MACE-MPA-0 (machine-learned potential) gives Sr2As2O2S3 [C2/m] a heat of formation of -1.49 eV/atom. SevenNet-0+D3(BJ) (machine-learned potential) predicts that C10H6I6N2O2 [P-1] (remark: doubtful: it relaxed to a cell whose proportions differ from the given one's by over 8%) has a heat of formation of -0.17 eV/atom. N12 predicts that TiPo [P63/mmc] has a heat of formation of -0.05 eV/atom. r2SCAN+rVV10 predicts that IrCu7 [P-6m2] (remark: doubtful: it includes the strain energy of another functional's geometry) has a heat of formation of 0.28 eV/atom. DFT (PBEsol) gives Sc6C2N [C2/m] a heat of formation of -0.81 eV/atom. PET-MAD-S 1.6 (machine-learned potential) predicts that Zn3SeTe2 [I-4m2] has a heat of formation of -0.67 eV/atom. MS1 predicts that InGa2BAs4 [P-4m2] has a heat of formation of -0.09 eV/atom. r2SCAN meta-GGA gives Cd3HgTe4 [Pm-3m] a heat of formation of -0.31 eV/atom. DFT (PBEsol) predicts that Sr2Ag2PtO2Se2 [I4/mmm] has a heat of formation of -1.17 eV/atom. HSE06 hybrid DFT gives Cs6AgAuSe2 [P-6m2] a heat of formation of -0.60 eV/atom. r2SCAN meta-GGA predicts that Na2Zn2BiAs [P-4m2] has a heat of formation of -0.25 eV/atom. DFT (PBEsol) gives Hg2Sn2AsSb3 [Cm] a heat of formation of 0.07 eV/atom. HSE06 hybrid DFT predicts that HfTi4W5 [P4/mmm] has a heat of formation of 0.23 eV/atom. DFT (PBEsol) predicts that Mn4Bi3 [C2/m] has a heat of formation of 0.33 eV/atom. DFT (PBEsol) gives HfTi3O8 [Immm] a heat of formation of -3.19 eV/atom. PET-OMAD-S (machine-learned potential) predicts that CsKNaYCl6 [F-43m] has a heat of formation of -2.15 eV/atom.